Computed values

Li₂MgGeSeS₃ [P1]; r2SCAN+SOC; alloy formation enthalpy from the I4̄ parent compounds Li₂MgGeS₄ and Li₂MgGeSe₄ 3.158 meV atom⁻¹